Computed values

## Mg8In3 [C2/m], (100) surface, 9.6 Å film
DFT-LDA results
remark: doubtful: it includes the strain energy of another functional's geometry
E_surf: 0.91 J m⁻²

## La3Te2S [P-3m1], (10-10) surface, 11.2 Å film
DFT-LDA results
remark: doubtful: it includes the strain energy of another functional's geometry
E_surf: 1.13 J m⁻²

## PtCo₃ [I4/mmm], (100) facet, 3.6 Å thick film
HSEsol results
remark: doubtful: it includes the strain energy of another functional's geometry
E_surf: 2.09 J m⁻²

## FrAlPo2 [C2/c], (001) surface, 12.3 Å film
GGA-PBEsol results
E_surf: 0.30 J m⁻²

## Cu₅NiPt₄ [C2/m], (110) facet, 10.9 Å thick film
r²SCAN results
remark: doubtful: it includes the strain energy of another functional's geometry
E_surf: 2.10 J m⁻²

## PtPdRb₂O₄ [Amm2], (010) facet, 7.3 Å thick film
r²SCAN results
E_surf: 0.22 J m⁻²

## YSc2Te4 [C2/m], (001) surface, 12.8 Å film
HSE results
remark: doubtful: it includes the strain energy of another functional's geometry
E_surf: 0.90 J m⁻²

## SrRh2Ga2 [P4/nmm], (100) surface, 4.3 Å film
MACE-MPA-0 (machine-learned potential) results
E_surf: 0.94 J m⁻²

## NiCu2Sn4 [C2/m], (010) surface, 4.1 Å film
MACE-MPA-0 (machine-learned potential) results
E_surf: 0.66 J m⁻²

## Au₂Pd [R3̄m], (101̄1) facet, 8.6 Å thick film
SG4 results
remark: doubtful: it includes the strain energy of another functional's geometry
E_surf: 1.56 J m⁻²

## Ti2TaW2Mo4 [C2/m], (100) surface, 6.4 Å film
GAM results
remark: doubtful: it includes the strain energy of another functional's geometry
E_surf: 3.70 J m⁻²

## Ta3W [R-3m], (0001) surface, 3.8 Å film
r2SCAN+SOC results
remark: doubtful: it includes the strain energy of another functional's geometry
E_surf: 3.08 J m⁻²

## Cu₂PtRh [R3m], (112̄0) facet, 5.3 Å thick film
SOGGA results
remark: doubtful: it includes the strain energy of another functional's geometry
E_surf: 2.42 J m⁻²

## Sc3Pt2Al [Immm], (100) surface, 3.5 Å film
GGA-PBEsol results
E_surf: 1.47 J m⁻²

## NaCl-type PuSb, (001) facet, 15.4 Å thick film
GGA-PBEsol results
E_surf: 0.75 J m⁻²

## Nb₃Ta₈ [C2/m], (110) facet, 13.3 Å thick film
PET-OMat-S (machine-learned potential) results
E_surf: 2.37 J m⁻²

## Rh₂Ir₃ [I4/mmm], (110) facet, 3.8 Å thick film
HSE results
remark: doubtful: it includes the strain energy of another functional's geometry
E_surf: 3.06 J m⁻²

## Ni3P [Cmcm], (001) surface, 6.6 Å film
DFT-LDA results
remark: doubtful: it includes the strain energy of another functional's geometry
E_surf: 2.38 J m⁻²

## Pt₃Te₈ [R3̄], (0001) facet, 3.6 Å thick film
r2SCAN+SOC results
remark: doubtful: it includes the strain energy of another functional's geometry
E_surf: 0.31 J m⁻²

## Ni₃CoFe [I4mm], (110) facet, 5.2 Å thick film
MEAM (force field) results
E_surf: 2.05 J m⁻²

## Ta₂Ge [Pnma], (100) facet, 13.6 Å thick film
PET-OMAD-S (machine-learned potential) results
E_surf: 2.98 J m⁻²

## BaAg2GaSn [P4/nmm], (100) surface, 11.8 Å film
GGA-PBEsol results
E_surf: 0.76 J m⁻²

## Sn₃Ni₂RhSc₃ [P6̄2m], (101̄0) facet, 12.6 Å thick film
r²SCAN results
E_surf: 1.61 J m⁻²

## SnPt₃ [P6₃/mmc], (101̄0) facet, 9.8 Å thick film
HSE results
remark: doubtful: it includes the strain energy of another functional's geometry
E_surf: 1.29 J m⁻²

## Ba₂GeO₄ [I4/mmm], (001) facet, 12.9 Å thick film
MACE-MPA-0 (machine-learned potential) results
E_surf: 0.42 J m⁻²

## Mg4GaSn5 [P4/mmm], (110) surface, 9.4 Å film
PET-OMat-S (machine-learned potential) results
E_surf: 0.44 J m⁻²

## ZnCu₂O₃ [Pmmn], (100) facet, 7.8 Å thick film
GGA-PBEsol results
E_surf: 0.85 J m⁻²

## Tl₂BeGeTe₄ [I4̄2m], (001) facet, 6.5 Å thick film
HSEsol results
remark: doubtful: it includes the strain energy of another functional's geometry
E_surf: 0.55 J m⁻²

## ZnAu₄LaMg₂ [R3̄m], (112̄0) facet, 4.5 Å thick film
r²SCAN results
E_surf: 0.91 J m⁻²

## Ag2SbF8 [C2/m], (001) surface, 8.8 Å film
BEEF-vdW results
remark: doubtful: it includes the strain energy of another functional's geometry
E_surf: 0.17 J m⁻²

## SnGe₄S₄Te [R3m], (112̄0) facet, 7.8 Å thick film
GGA-PBEsol results
E_surf: 0.25 J m⁻²

## RbTlO [C2/m], (110) surface, 10.6 Å film
r²SCAN results
E_surf: 0.29 J m⁻²